DFT results

When interstitial O at the asymmetric 52.2° grain boundary (3 -4 0)/(2 -11 10) (Σ75) in bcc W (site ranked 15 of 117 from the most stable by a learned potential, 0.66 solute atoms per nm²) is calculated with r2SCAN meta-GGA, the shortest O-W distance is 2.05 Å, the Bader charge of the O solute is -1.30 e and the Voronoi volume of the O solute is 12.0 Å³.